DFT results

* ordered CuIn0.5Al1.5 in Fmm2: PET-OMat-S (machine-learned potential) lowest q = 0 optical phonon frequency ν_opt (minus sign if imaginary) 94.80 cm⁻¹
* Ti2ZrCN2 in I4mm: PET-OMat-S (machine-learned potential) lowest q = 0 optical phonon frequency ν_opt (minus sign if imaginary) 187.6 cm⁻¹
* ordered Hf0.5Zr0.5N in P4/mmm: PET-MAD-S 1.6 (machine-learned potential) lowest q = 0 optical phonon frequency ν_opt (minus sign if imaginary) 147.0 cm⁻¹
* W-Ag compound W4Ag in I4/mmm: DFT-PBEsol lowest q = 0 optical phonon frequency ν_opt (minus sign if imaginary) 95.64 cm⁻¹
* yttrium scandium nitride YSc2N3 in Immm: DFT-PBEsol lowest q = 0 optical phonon frequency ν_opt (minus sign if imaginary) 152.8 cm⁻¹
* Zn2SeTe in P3m1: Stillinger-Weber (force field) lowest q = 0 optical phonon frequency ν_opt (minus sign if imaginary) 76.21 cm⁻¹
* InGa2Al2As5 in Imm2: DFT (LDA) lowest q = 0 optical phonon frequency ν_opt (minus sign if imaginary) 50.38 cm⁻¹
* hafnium tin sulfide Hf2SnS6 in C2/m: SevenNet-l3i5+D3(BJ) (machine-learned potential) lowest q = 0 optical phonon frequency ν_opt (minus sign if imaginary) 53.02 cm⁻¹
* ordered InP0.8Sb0.2 in R3m: PET-OMAD-S+D3(BJ) (machine-learned potential) lowest q = 0 optical phonon frequency ν_opt (minus sign if imaginary) 18.11 cm⁻¹
* palladium platinum germanide Pd2Pt4Ge3 in Amm2: PET-MAD-S 1.6 (machine-learned potential) lowest q = 0 optical phonon frequency ν_opt (minus sign if imaginary) 39.16 cm⁻¹
* cadmium mercury chloride Cd2HgCl6 in C2/m: DFT (LDA) lowest q = 0 optical phonon frequency ν_opt (minus sign if imaginary) 31.18 cm⁻¹
* ordered Ta0.5Nb0.5N in P-3m1: SevenNet-l3i5 (machine-learned potential) lowest q = 0 optical phonon frequency ν_opt (minus sign if imaginary) 128.0 cm⁻¹